First-principles data

gas-phase reaction InH2(NH2) → InH + NH3
functional: ωB97M(2)//PBE0-D3(BJ)
remark: not checked against measurements
reaction enthalpy at 298 K: 24.8 kJ/mol